DFT results

Calculations on ZnN$_{2}$H$_{6}$Se$_{4}$ (space group P2$_{1}$) with HSE06 yield a calculated least direct gap of 1.95 eV and a calculated band gap with spin-orbit coupling of 1.82 eV.